First-principles data

HSE06 gives CsLaZn2Cl8 [R-3] a calculated energy gap of 5.26 eV.